Simulation summary

DFT-r2SCAN predicts that YRhBN (P4/nmm, #129) has a principal EFG component Vzz at the Y site of -11.9 ×10²¹ V/m², an electric field gradient asymmetry η at the yttrium nucleus of 0.00, a principal EFG component Vzz at the Rh site of 17.7 ×10²¹ V/m², an electric field gradient asymmetry η at the rhodium nucleus of 0.00, a principal EFG component Vzz at the B site of -1.15 ×10²¹ V/m² and an electric field gradient asymmetry η at the boron nucleus of 0.00.

DFT-r2SCAN gives Ba2NiCuN (P4/mmm, #123) a principal EFG component Vzz at the Ba site of -26.4 ×10²¹ V/m², an electric field gradient asymmetry η at the barium nucleus of 0.51, an abs(CQ) for Ba of 150 MHz, a highest-frequency Ba NQR line of 78.3 MHz, a principal EFG component Vzz at the Ni site of -2.80 ×10²¹ V/m² and an electric field gradient asymmetry η at the nickel nucleus of 0.00.

DFT-r2SCAN predicts that Ba3Mg2Ag7 (R-3m) has a principal EFG component Vzz at the Mg site of -0.88 ×10²¹ V/m², an electric field gradient asymmetry η at the magnesium nucleus of 0.00, an abs(CQ) for Mg of 4.23 MHz and a highest-frequency Mg NQR line of 1.27 MHz.

DFT-r2SCAN gives PdZn2In (P63/mmc) a principal EFG component Vzz at the Pd site of -4.18 ×10²¹ V/m², an electric field gradient asymmetry η at the palladium nucleus of 0.00, an abs(CQ) for Pd of 66.7 MHz, a highest-frequency Pd NQR line of 20.0 MHz, a principal EFG component Vzz at the Zn site of -3.81 ×10²¹ V/m² and an electric field gradient asymmetry η at the zinc nucleus of 0.00.

DFT-r2SCAN predicts that NH4Ge3O4(BO4) (P-1, #2) has a principal EFG component Vzz at the N site of 0.65 ×10²¹ V/m², an electric field gradient asymmetry η at the nitrogen nucleus of 0.47, an abs(CQ) for N of 0.322 MHz, a highest-frequency N NQR line of 0.279 MHz, a principal EFG component Vzz at the B site of -0.24 ×10²¹ V/m² and an electric field gradient asymmetry η at the boron nucleus of 0.96.

r2SCAN+rVV10 gives TlTcH2Cl8 (C2/m, #12) a principal EFG component Vzz at the H site of 1.70 ×10²¹ V/m², an electric field gradient asymmetry η at the hydrogen nucleus of 0.05, an abs(CQ) for H of 0.118 MHz and a highest-frequency H NQR line of 0.090 MHz.

DFT-r2SCAN predicts that Si2(CN2)N2 (Aea2) has a principal EFG component Vzz at the Si site of -0.76 ×10²¹ V/m², an electric field gradient asymmetry η at the silicon nucleus of 0.77, a principal EFG component Vzz at the C site of -3.25 ×10²¹ V/m² and an electric field gradient asymmetry η at the carbon nucleus of 0.05.

DFT-r2SCAN gives Y6Zn5Ge (Cmmm, #65) a principal EFG component Vzz at the Ge site of 1.81 ×10²¹ V/m², an electric field gradient asymmetry η at the germanium nucleus of 0.64, an abs(CQ) for Ge of 8.59 MHz and a highest-frequency Ge NQR line of 1.38 MHz.

r2SCAN+rVV10 gives RbBaAsS4 (P21/m) a principal EFG component Vzz at the Rb site of -2.63 ×10²¹ V/m², an electric field gradient asymmetry η at the rubidium nucleus of 0.56, an abs(CQ) for Rb of 8.49 MHz, a highest-frequency Rb NQR line of 4.46 MHz, a principal EFG component Vzz at the Ba site of -7.53 ×10²¹ V/m² and an electric field gradient asymmetry η at the barium nucleus of 0.02.

r2SCAN+rVV10 predicts that CsLi2Ca2Br7 (I4/mmm, #139) has a principal EFG component Vzz at the Cs site of -1.09 ×10²¹ V/m², an electric field gradient asymmetry η at the cesium nucleus of 0.00, an abs(CQ) for Cs of 0.091 MHz, a highest-frequency Cs NQR line of 0.019 MHz, a principal EFG component Vzz at the Li site of -0.026 ×10²¹ V/m² and an electric field gradient asymmetry η at the lithium nucleus of 0.00.

DFT-r2SCAN gives Cu2AlGeS4 (I-42m, #121) a principal EFG component Vzz at the S site of 7.47 ×10²¹ V/m², an electric field gradient asymmetry η at the sulfur nucleus of 0.58, an abs(CQ) for S of 12.5 MHz and a highest-frequency S NQR line of 6.62 MHz.

DFT-r2SCAN predicts that LaCo2GeB (I4mm, #107) has a principal EFG component Vzz at the La site of -15.1 ×10²¹ V/m², an electric field gradient asymmetry η at the lanthanum nucleus of 0.00, an abs(CQ) for La of 75.3 MHz, a highest-frequency La NQR line of 16.1 MHz, a principal EFG component Vzz at the Co site of -1.37 ×10²¹ V/m² and an electric field gradient asymmetry η at the cobalt nucleus of 0.78.

DFT-r2SCAN predicts that ZrNiGe2 (P4/nmm, #129) has a principal EFG component Vzz at the Zr site of -1.69 ×10²¹ V/m², an electric field gradient asymmetry η at the zirconium nucleus of 0.00, an abs(CQ) for Zr of 7.19 MHz, a highest-frequency Zr NQR line of 2.16 MHz, a principal EFG component Vzz at the Ni site of -1.24 ×10²¹ V/m² and an electric field gradient asymmetry η at the nickel nucleus of 0.00.

DFT-r2SCAN gives RbEuIrH6 (F-43m, #216) a principal EFG component Vzz at the Rb site of 0.00 ×10²¹ V/m², a principal EFG component Vzz at the Eu site of 0.00 ×10²¹ V/m², a principal EFG component Vzz at the Ir site of 0.00 ×10²¹ V/m², a principal EFG component Vzz at the H site of 1.15 ×10²¹ V/m², an electric field gradient asymmetry η at the hydrogen nucleus of 0.02 and an abs(CQ) for H of 0.080 MHz.

r2SCAN+rVV10 predicts that AgTaNbS4 (P3m1, #156) has a principal EFG component Vzz at the Nb site of -1.31 ×10²¹ V/m², an electric field gradient asymmetry η at the niobium nucleus of 0.00, an abs(CQ) for Nb of 10.1 MHz and a highest-frequency Nb NQR line of 1.69 MHz.

r2SCAN+rVV10 predicts that RbBaInBr6 (P-31c, #163) has a principal EFG component Vzz at the Br site of 23.8 ×10²¹ V/m², an electric field gradient asymmetry η at the bromine nucleus of 0.31, an abs(CQ) for Br of 178 MHz and a highest-frequency Br NQR line of 90.3 MHz.